DFT results

[rev-vdW-DF2] reaction Rh(EtCp)(chd)* → Rh(cyclo[C(CHCH3)CHCHCHCH])(chd)* + H* on Rh(111) precovered with 1.3 (EtCp) per nm², 1.57 nm² cell, chd: 1,3-cyclohexadiene (remark: this method missed its lab check on clean surfaces' barriers): activation energy from the adsorbed reactant = 0.41 eV, TS energy shift, covered minus clean surface, gas-referenced = 0.37 eV
[optB88-vdW//rev-vdW-DF2] reaction Ru(acac)2(CO)2* → Ru(acac)2(CO)* + CO* on Ru(0001) precovered with 5.0 CH3 per nm², 1.59 nm² cell, acac: acetylacetonate (remark: the same calculation in rev-vdW-DF2 missed its lab check on clean surfaces' barriers): activation energy from the adsorbed reactant = 0.24 eV, TS energy shift, covered minus clean surface, gas-referenced = 1.05 eV
[optB88-vdW//rev-vdW-DF2] HCHO* → HCO* + H* on Ir(111) precovered with 2.9 CH2CHCH2/nm², 1.03 nm² cell (remark: the same calculation in rev-vdW-DF2 missed its lab check on clean surfaces' barriers; the saddle is mainly another motion than the bond's breaking): activation energy from the adsorbed reactant = 0.15 eV, ETS − E(separately adsorbed products) = 0.74 eV
[rev-vdW-DF2] the reaction Mo(CH2CHCH2)Cp(CO)2* → Mo(CH2CCH2)Cp(CO)2* + H* on Mo(321) precovered with 1.8 (Cp) per nm², 1.67 nm² cell (remark: this method missed its lab check on clean surfaces' barriers; an adsorbate's ring lies on the surface, and has nearly left its metal; it may split as it lands): activation energy from the adsorbed reactant = 1.19 eV